We ran BEEF-vdW on Sb substituting for S (site 1 of 2) in a sheet of ZrS2Br2 (25% Sb) and found that its total magnetic moment per cell is 1 μB and its maximum local spin moment is 0.189 μB.
When Ca substituting for Sr (next to 4 Sn and 12 Zn) in Sr2Zn5Sn3 (Cmm2) (1 in 6) is calculated with BEEF-vdW, the DOS near E$_F$ (about ±0.4 eV) is 0.284 states/eV per atom.
When the (11$\bar{2}$0) BaRh$_2$Zn surface (R$\bar{3}$m) (8.8 Å thin film) is calculated with r2SCAN meta-GGA, the computed VBM–CBM gap is 0.00 eV.
We ran DFT (PBEsol) on neutral interstitial O in La$_2$Ir$_4$CuSi$_3$ (P$\bar{4}$m2) (30-site supercell, all Δμ = 0 relative to the elemental phases) and found that its formation enthalpy is -2.04 eV.
We ran r2SCAN meta-GGA on IrPt (P4/nmm) and found that its DOS near E$_F$ (about ±0.2 eV) is 1.024 states/eV per atom and its average electron speed at the Fermi level is 4.805 10⁵ m/s.
We ran PBEsol+DMFT on TiPd$_2$Cd (P4/mmm) and found that its maximum long-time d-shell magnetic moment in the paramagnetic phase is 0.559 μB, its max. d-shell μ$_{inst}$ is 1.726 μB and its m*/m$_{band}$ is 1.417.
When Sn substituting for Sb (next to 2 Nb and 8 Ti) in Ti8Nb2CrSb5 (C2) (1 in 10) is calculated with OFR2, the DOS near E$_F$ (about ±0.4 eV) is 0.892 states/eV per atom.
We ran SevenNet-0 (machine-learned potential) on Rb$_3$IrO$_4$ (I4/mmm) and found that its bulk modulus B$_0$ is 29 GPa.
We ran r2SCAN meta-GGA on the (010) Ca$_5$MnP$_4$ surface (Cm) (6.1 Å thin film) (remark: not the ground state) and found that its net magnetic moment μ is 0.43 μB/atom.
When InSiCN (P3m1) is calculated with r2SCAN meta-GGA, the a is 3.256 Å, the lattice constant c is 5.494 Å, the ρ$_{calc}$ is 5.559 g/cc, the mean NN distance is 1.895 Å and the mean nearest-neighbour (NN) distance of indium for a coordination number of 4 is 2.144 Å.
We ran MACE-MPA-0 (machine-learned potential) on CsRbNa$_2$SeS (Imm2) and found that its cell volume per atom is 31.6 Å3/atom.
We ran HSE06 hybrid DFT on a neutral Nb vacancy in Rb$_3$NbSeTe$_3$ (R3m) (32-site supercell, all Δμ = 0 relative to the elemental phases) (remark: doubtful: it includes the strain energy of another functional's geometry) and found that its formation enthalpy is 3.20 eV.
When ZrV$_2$Ru$_3$ (P4/mmm) is calculated with DFT-LDA (remark: doubtful: it includes the strain energy of another functional's geometry), the ΔH$_f$ is -0.32 eV atom⁻¹.
When a Sb-on-Se substitution (site 1 of 2) in MgCd$_7$Se$_3$Te$_5$ (Cm) (1/6 substitution) is calculated with PET-OMat-S (machine-learned potential), the substitution energy is 1.83 eV.
We ran r2SCAN meta-GGA on a Ge-on-Sb substitution in InSbO$_3$ (R3m) (1/7 substitution) and found that its total magnetic moment per cell is 1 μB and its maximum local spin moment is 0.155 μB.
When the (001) Pt$_6$NiZn$_2$ surface (Fmmm) (11.7 Å thin film) is calculated with r2SCAN meta-GGA, the electron work function is 5.29 eV.
When Ti$_4$SnC$_2$P (P$\bar{6}$m2) is calculated with r2SCAN+D3(BJ)-ATM, the cell volume per atom is 13.6 Å3/atom.
We ran DFT (PBEsol) on the (100) TaPt$_4$ surface (I4/m) (12.5 Å thin film) and found that its electron work function is 5.20 eV.
We ran DFT (PBEsol) on the (010) Ga$_3$NAsSb surface (Imm2) (5.9 Å thin film) and found that its surface energy per unit area is 0.53 J/m².
We ran MACE-MPA-0 (machine-learned potential) on TiNbRh$_6$In$_4$ (I4/mmm) (remark: doubtful: it relaxed to a cell whose proportions differ from the given one's by over 8%) and found that its bulk modulus B$_0$ is 138 GPa.
We ran r2SCAN+D3(BJ)-ATM on the (010) MgCdSeTe surface (Cc) (8.8 Å thin film) and found that its electron affinity is 3.55 eV.
When LaNi$_2$SnP (P4/nmm) is calculated with MS-B86bl, the DOS near E$_F$ (about ±0.2 eV) is 0.607 states/eV per atom.
We ran r2SCAN+SOC on the (11-20) surface of ScAgGe (P-6m2) (8.6 Å film) and found that its computed VBM–CBM gap is 0.00 eV.
We ran SevenNet-l3i5 (machine-learned potential) on the (001) ZrCo$_4$Ge$_6$ surface (I$\bar{4}$2m) (4.3 Å thin film) and found that its surface energy per unit area is 1.15 J/m².